First-principles data

Q: What does PBEsol give for a neutral vacant indium site (Vac_In) (site 3 of 3) in trigonal ordered In0.5Al0.5N in P3m1 (36 atoms per supercell) (remark: doubtful: the moment doesn't fit the electron count, so bands are partly filled on this k-mesh)?
A: The net spin magnetization integrated over the cell is 2.714 μB and the largest atomic spin magnetic moment is 0.507 μB.

Q: What does revPBE give for the (101) facet of tetragonal FeO in P42/mmc (t_film = 9.7 Å) (remark: not the ground state)?
A: The near-Fermi-level density of states (DOS, window half-width ≈ 0.2 eV) is 0.725 states/eV per atom, the spin polarisation in the vicinity of the Fermi level is -79.74 % and the largest atomic spin magnetic moment is 3.070 μB.

Task: estimate the SevenNet-0 (machine-learned potential) result for BaCaLi2Zn2 in Amm2.
Answer: bulk modulus B_0 20 GPa

Q: What does r²SCAN give for YAl5N6 in C2/m?
A: The ρ is 4.552 g/cm³, the mean nearest-neighbor separation is 2.033 angstrom, the lattice parameter a is 15.48 angstrom, the b lattice parameter is 2.973 angstrom, the c is 5.177 angstrom and the conventional unit cell angle β is 109.5 °.